Crystal; Symmetry; Method; Theoretical smallest direct gap [eV]
tetragonal ordered Cs0.5Rb0.5Br; P4/mmm; DD-r²SCANH; 7.136
cubic Cs2SrOsO6; Fm-3m; HSEsol; 2.383